compound & symmetry & system & method & remark & result \\
\hline
FeAs2O6 & C2/m, no. 12 & absolute temperature 600 K & r2SCAN+U & - & median mean free path Λ of thermal energy carriers 17 nm; κ-weighted median phonon speed 3.8 km s⁻¹; median lifetime of the phonons responsible for heat conduction 4.2 ps \\
HgZnSeS & R3m, no. 160 & n-type carriers & HSE06 + spin-orbit coupling & - & thermopower at 600 K for a doping level of 1e+18 cm⁻³ -302 μV K⁻¹; thermopower at 600 K for a doping level of 1e+19 cm⁻³ -131 μV K⁻¹ \\
MgCd2Se3 & Imm2, no. 44 & - & r2SCAN and r2SCAN+rVV10 & - & refractive index for light polarized along the a axis 2.361; n_b 2.350; n_c 2.347 \\
Sr3Fe2(SeO3)6 & R-3c, no. 167 & - & r2SCAN+U & without LO-TO splitting & maximum zone-center phonon frequency (no LO-TO splitting) 863 cm^-1 \\